* hafnium cobalt silicide Hf2CoSi2 (space group No. 12), biaxially strained by +1.5% in the (001) plane: r2SCAN mean density of states in a window of roughly ±0.2 eV centred on EF 0.619 states/eV per atom, avg. in-plane stress (+ = tension) 5.337 GPa
* intermetallic Nb7Cr (space group No. 139): r2SCAN+rVV10 mean density of states in a window of roughly ±0.2 eV centred on EF 1.278 states/eV per atom
* intermetallic VRe (space group No. 74): HSE06 mean density of states in a window of roughly ±0.2 eV centred on EF 0.361 states/eV per atom, ⟨vF⟩ 6.920 10⁵ m/s, GH 167.3 GPa, modulus of elasticity (Hill average) 426.9 GPa, isotropic Poisson ratio (VRH) 0.276, polycrystalline longitudinal sound velocity 6.123 km/s
* zirconium molybdenum silicide ZrMoSi (space group No. 139): HSE06 mean density of states in a window of roughly ±0.2 eV centred on EF 0.368 states/eV per atom
* Mg2HfTiIr2Zn2 (space group No. 115): PBEsol mean density of states in a window of roughly ±0.2 eV centred on EF 0.656 states/eV per atom, GH 53.59 GPa, modulus of elasticity (Hill average) 143.2 GPa, elastic tensor component C11 237.6 GPa, elastic tensor component C12 69.70 GPa, elastic tensor component C13 128.5 GPa
* Hf5Pd (space group Cmmm), +1% uniaxial strain along [100]: vdW-DF2 mean density of states in a window of roughly ±0.2 eV centred on EF 1.415 states/eV per atom, strain energy 0.848 meV per atom, tension-positive uniaxial stress 1.109 GPa
* intermetallic MgGa6Al (space group No. 123), external pressure of 7.5 GPa: OFR2 mean density of states in a window of roughly ±0.2 eV centred on EF 0.349 states/eV per atom
* tantalum cobalt nickel silicide Ta3CoNi2Si3 (space group No. 156): r2SCAN (remark: doubtful: the average over energy may be far from the value at the Fermi level itself, and can even change the other way) mean density of states in a window of roughly ±0.2 eV centred on EF 0.428 states/eV per atom
* FeAgO4 (space group I-4), +0.8% biaxial strain in the (100) plane: r2SCAN mean density of states in a window of roughly ±0.2 eV centred on EF 0.356 states/eV per atom, spin polarization near the Fermi level 63.15 %, maximum site-projected spin moment 1.102 μ_B
* intermetallic Ag4In3 (space group No. 139), external pressure of 5 GPa: r2SCAN (remark: doubtful) mean density of states in a window of roughly ±0.2 eV centred on EF 0.253 states/eV per atom
* intermetallic V7Ir (space group No. 139): HSE06 mean density of states in a window of roughly ±0.2 eV centred on EF 0.675 states/eV per atom
* intermetallic Fe2Pt (space group No. 164), external pressure of 10 GPa: HSE06 mean density of states in a window of roughly ±0.2 eV centred on EF 0.378 states/eV per atom, spin polarization near the Fermi level -38.42 %, maximum site-projected spin moment 3.429 μ_B